Simulation summary

With RPA@r2SCAN, we obtain for monoclinic Te$_2$AsPCl$_2$ (Pm, no. 6) an energy of mixing ΔE$_{mix}$ (reference states: TeAsCl and TePCl, both in space group P3m1) of -19.36 meV/atom.